Calculated properties

Crystal & Symmetry & System & Method & Remark & Result \\
\hline
VMoO5 & Cm & N substituting for O (next to 1 Mo), 1 in 20 & HSE06 & doubtful: it includes the strain energy of another functional's geometry & substitution energy 3.1 eV \\
orthorhombic GeSe & - & Mn on the Ge site (Mn_Ge), 1 in 16 & r2SCAN+rVV10 & - & net spin moment of the cell 5 μB; largest spin moment on one atom 4.416 μB \\
(101)-oriented tetragonal RuTa2 surface & P4/mmm, tetragonal & 12.1 Å film & TASK & - & density of states within about 0.2 eV of the Fermi level 0.718 states/eV per atom \\
tetragonal Cu2MgSiSe4 & I-42m, tetragonal & - & PBEsol & - & lowest optical phonon at the zone centre (negative if imaginary) 52.87 cm⁻¹ \\
(010)-oriented orthorhombic ordered Hf0.5Ti0.5NbO4 surface & Imm2, orthorhombic & 10.1 Å film & HSE06 & - & density of states within about 0.2 eV of the Fermi level 0.278 states/eV per atom \\
monoclinic GeSiS3 & P2_1/c, monoclinic & free-standing 2D crystal, 1 layer & LDA & - & ionization potential 6.1 eV \\
tetragonal RhRu3Y4 & P4/mmm, tetragonal & - & r2SCAN & - & lattice constant a 4.802 Å; lattice constant c 6.795 Å \\
ScFe2CP & Cmcm & Ti substituting for Sc, 1 in 6 & HISS & - & density of states within about 0.4 eV of the Fermi level 0.270 states/eV per atom \\